Calculated properties

Crystal & Space group & Case & Functional & Result \\
\hline
monoclinic Co$_{2}$Fe & C2/c, no. 15 & -1.2% uniaxial deformation along [010] & vdW-DF2 & N(E) within ~0.2 eV of E$_{F}$ 0.975 states/eV per atom; DOS spin polarization near E$_{F}$ -65.79 %; maximum site-projected spin moment 2.550 μB \\
orthorhombic La$_{2}$Ir$_{2}$Ag & Immm, no. 71 & at the lattice parameters of La$_{2}$Ir$_{2}$Cu & HSE03 & N(E) within ~0.2 eV of E$_{F}$ 0.544 states/eV per atom \\